HfTi2Nb2C2N3 [Imm2] was studied in DFT (PBE) (remark: doubtful: it includes the strain energy of another functional's geometry), where its excess enthalpy over a mechanical mixture of Imm2 Ti3Nb2C2N3 and Imm2 Hf3Nb2C2N3 equals 20.14 meV/atom.